wurtzite indium monoantimonide [P63mc]
functional: a learned potential, on slabs that it relaxed and DFT didn't
Wulff-averaged surface energy from slabs optimized by a machine learning interatomic potential without DFT relaxation: 0.58 J/m²
Wulff area fraction of the main facet family from slabs relaxed with a machine-learning potential but not with DFT: 41 %
Wulff shape flatness (MLIP-relaxed slabs, no DFT relaxation): 1
equilibrium morphology elongation (slabs optimised with an ML potential, not with DFT): 1.3
Wulff shape sphericity (MLIP-relaxed slabs, no DFT relaxation): 0.94

NdYC [R-3m]
functional: a learned potential, on slabs that it relaxed and DFT didn't
Wulff-averaged surface energy from slabs optimized by a machine learning interatomic potential without DFT relaxation: 0.96 J/m²
Wulff area fraction of the main facet family from slabs relaxed with a machine-learning potential but not with DFT: 34 %
Wulff shape flatness (MLIP-relaxed slabs, no DFT relaxation): 1.72
equilibrium morphology elongation (slabs optimised with an ML potential, not with DFT): 1
Wulff shape sphericity (MLIP-relaxed slabs, no DFT relaxation): 0.87

HfSnS3 [Pnma]
functional: a learned potential, on slabs that it relaxed and DFT didn't
Wulff-averaged surface energy from slabs optimized by a machine learning interatomic potential without DFT relaxation: 0.34 J/m²
Wulff area fraction of the main facet family from slabs relaxed with a machine-learning potential but not with DFT: 38 %
Wulff shape flatness (MLIP-relaxed slabs, no DFT relaxation): 1.31
equilibrium morphology elongation (slabs optimised with an ML potential, not with DFT): 2.41
Wulff shape sphericity (MLIP-relaxed slabs, no DFT relaxation): 0.81

ZrSn2Se4 [Pnma]
functional: a learned potential, on slabs that it relaxed and DFT didn't
Wulff-averaged surface energy from slabs optimized by a machine learning interatomic potential without DFT relaxation: 0.42 J/m²
Wulff area fraction of the main facet family from slabs relaxed with a machine-learning potential but not with DFT: 41 %
Wulff shape flatness (MLIP-relaxed slabs, no DFT relaxation): 1.05
equilibrium morphology elongation (slabs optimised with an ML potential, not with DFT): 1.62
Wulff shape sphericity (MLIP-relaxed slabs, no DFT relaxation): 0.88